{"formula": "RhGeO4", "sg": "Cmmm", "case": "+2% uniaxial strain along [010]", "xc": "MACE-MPA-0 (machine-learned potential)", "E(ε) − E(0) [meV per atom]": 4.199, "applied uniaxial stress (σ > 0 for tension) [GPa]": 6.361}
{"formula": "Sc2OSeF2", "sg": "R-3m", "xc": "DFT-PBEsol", "lowest optical phonon frequency at Γ (imaginary shown as negative) [1/cm]": 83.50, "mean electronic dielectric constant ε∞": 6.645, "isotropically averaged refractive index n(λ → ∞)": 2.578}
{"formula": "Al6NiCo3Ti2", "sg": "I4mm", "case": "pressurized to 1.5 GPa", "xc": "DFT (r2SCAN)", "remark": "without LO-TO splitting", "ω_max(Γ) [1/cm]": 395}
{"formula": "MoYO3", "sg": "Pnma", "xc": "r2SCAN+D3(BJ)-ATM", "remark": "not the ground state", "maximum atom-resolved spin moment [Bohr magnetons]": 1.898}
{"formula": "Ba2SrMg", "sg": "F-43m", "xc": "AM05+SOC", "formation energy [eV per atom]": 0.0}
{"formula": "TiSrN2", "sg": "I-42d", "xc": "r2SCAN-L", "conduction-band effective mass [m_e]": 1.63}
{"formula": "MgCaSrS3", "sg": "C2/c", "xc": "PET-OMat-S (machine-learned potential)", "formation energy [eV per atom]": -1.8}
{"formula": "BaMn2Bi2", "sg": "I4/mmm", "case": "at 2 GPa", "xc": "DFT-PBEsol", "total magnetic moment per atom [μB per atom]": 0.0}
{"formula": "Cd3Ni2Pd", "sg": "P4/mmm", "xc": "SevenNet-0 (machine-learned potential)", "V/N [Å³ per atom]": 16}
{"formula": "In3GaP2As2", "sg": "Amm2", "xc": "DFT (r2SCAN)", "lowest optical phonon frequency at Γ (imaginary shown as negative) [1/cm]": 47.43}
{"formula": "LaTi2Al4", "sg": "I4/mmm", "xc": "hybrid DFT (HSE06)", "density of states within about 0.2 eV of the Fermi energy [states/eV per atom]": 0.652, "Voigt–Reuss–Hill shear modulus [GPa]": 52.40, "Hill Young's modulus EH [GPa]": 132.4, "elastic tensor component C11 [GPa]": 170.2, "elastic tensor component C12 [GPa]": 64.58, "elastic tensor component C13 [GPa]": 53.95}
{"formula": "ZnSbInS4", "sg": "Imma", "xc": "PET-MAD-S 1.6+D3(BJ) (machine-learned potential)", "Voigt–Reuss–Hill shear modulus [GPa]": 24.91, "Hill Young's modulus EH [GPa]": 66.91, "isotropic Poisson ratio (VRH)": 0.343, "polycrystalline longitudinal elastic wave velocity vl [km s⁻¹]": 4.765, "transverse elastic wave velocity in the polycrystal [km s⁻¹]": 2.329, "Debye temperature from elastic constants [K]": 277.0}
{"formula": "MgZrRhAl", "sg": "F-43m", "xc": "DFT (r2SCAN)", "conduction-band effective mass [m_e]": 0.83}
{"formula": "Hf3TiRh4Sb4", "sg": "P-43m", "xc": "hybrid DFT (HSE06)", "calculated smallest direct gap [eV]": 1.501}
{"formula": "MgZnSe2", "sg": "P-4m2", "case": "at 2 GPa", "xc": "PBEsol+D3(BJ)", "V/N [Å³ per atom]": 23}
{"formula": "Rb2Ag2ThO4", "sg": "C2/m", "xc": "DFT-PBEsol", "mean electronic dielectric constant ε∞": 4.445, "isotropically averaged refractive index n(λ → ∞)": 2.108}
{"formula": "AlIn2BSb4", "sg": "Amm2", "xc": "DFT-PBEsol", "V/N [Å³ per atom]": 29}
{"formula": "half-Heusler IrZrAs", "xc": "DFT (r2SCAN)", "remark": "without LO-TO splitting", "ω_max(Γ) [1/cm]": 221}
{"formula": "In2Ag2Se3S", "sg": "Pm", "case": "+2% uniaxial strain parallel to [010]", "xc": "OFR2", "V/N [Å³ per atom]": 27}
{"formula": "LiAgSrGe2", "sg": "I-4m2", "xc": "PET-OMat-S (machine-learned potential)", "remark": "without LO-TO splitting", "ω_max(Γ) [1/cm]": 317}
{"formula": "Mn2NiPt9", "sg": "P-3m1", "xc": "hybrid DFT (HSE06)", "remark": "doubtful", "V/N [Å³ per atom]": 15}
{"formula": "InBSb2", "sg": "Pmm2", "xc": "DFT-PBEsol", "density of states within about 0.2 eV of the Fermi energy [states/eV per atom]": 0.418}
{"formula": "ZnNa2KH5", "sg": "Immm", "case": "-1% (001) biaxial strain", "xc": "DFT (r2SCAN)", "lowest optical phonon frequency at Γ (imaginary shown as negative) [1/cm]": 83.64, "mean electronic dielectric constant ε∞": 3.828, "isotropically averaged refractive index n(λ → ∞)": 1.956}
{"formula": "PdV5", "sg": "Cmmm", "xc": "MACE-MPA-0 (machine-learned potential)", "lowest optical phonon frequency at Γ (imaginary shown as negative) [1/cm]": 110.6}